First-principles data

ordered SnSe1.25S0.75 (P1, #1) by PBE0 (remark: doubtful: it includes the strain energy of another functional's geometry) => ΔH_mix relative to SnS2 (I-42d) and SnSe2 (I-42d) 1.494 meV/atom
Sn2SeS3 (P1) by r²SCAN => ΔH_mix relative to SnS2 (I-42d) and SnSe2 (I-42d) 1.719 meV/atom